| crystal | symmetry | method | result | experiment |
|---|---|---|---|---|
| BaPbSn2 | P4/mmm | r²SCAN | energy of formation -0.4 eV/atom | - |
| Ba3ReN4I | No. 11 | r²SCAN+rVV10 | net moment 0.0 μB/atom | - |
| RbHS | P21/m | r²SCAN+rVV10 | change of the mean refractive index with pressure 31.20 10⁻³ per GPa; largest acousto-optic figure of merit for longitudinal sound 24.81 10⁻¹⁵ s³/kg; largest Brillouin figure n⁷p²/ρv 251.3 10⁻⁹ m² s/kg | - |
| Ca3TlN | No. 221 | r²SCAN | energy of formation -0.8 eV/atom | - |
| Pd2BiTe | No. 187 | r²SCAN+rVV10 | net moment 0.0 μB/atom | - |
| cubic BaZrO3 | - | r²SCAN+rVV10, averaged at 300 K | mean hole mass 2.00 mₑ | - |
| CuSe | No. 187 | r²SCAN | density 5.95 g/cm³; cohesive energy 3.39 eV/atom; states at Fermi level 0.29 per eV per atom | CuSe (P63/mmc): density 5.99 g/cm³ (298 K), cohesive energy 603 kJ/mol, or 3.12 eV per atom (heats of formation) |
| Tl2Si2O7 | C2/m | r²SCAN | density 6.80 g/cm³; energy above competing phases 17 meV/atom; cohesive energy 5.02 eV/atom | - |
| Li5Hg3 | R-3m | r²SCAN, from the optical spectrum | plasma energy of the free electrons 5.94 eV | - |
| LaN | No. 160 | G0W0 from r²SCAN | least direct gap by G0W0 from r2SCAN 1.62 eV; excess of the least direct gap over the band gap by G0W0 from r2SCAN 0.00 eV | - |
| L12 MnNi3 | No. 221 | r²SCAN | root-mean-square Fermi velocity 5.79 10⁵ m/s; excess of the majority spin's squared plasma frequency over the minority's 19.4 eV² | - |
| NaHg2ScO4 | No. 12 | PET-MAD, harmonic (on a structure that the potential relaxed and DFT didn't) | lowest optical phonon at Γ (negative if imaginary) by a learned potential 68 cm⁻¹; highest phonon at Γ without the LO shift by a learned potential 701 cm⁻¹; lowest phonon among the waves that double the cell (negative if imaginary) by a learned potential 29 cm⁻¹; most imaginary phonon (negative, or 0 if there is none) by a learned potential 0 cm⁻¹; top of the phonon spectrum by a learned potential 775 cm⁻¹; mean phonon frequency by a learned potential 286 cm⁻¹ | - |